Calculated properties

Calculations on a freestanding sheet of MoSeS with DFT-LDA yield a conduction band minimum below the vacuum level of 4.1 eV.
With r2SCAN meta-GGA, we obtain for InGa4As5 (I-4) (remark: doubtful: it includes the strain energy of another functional's geometry) a heat of formation of -0.4 eV atom⁻¹.